Calculated properties

compound, space group, theory, calculated density [g/cm³], cohesive energy per atom [eV/atom]
BaOs2O6, "P-31m, No. 162", r²SCAN, 7.48, 5.53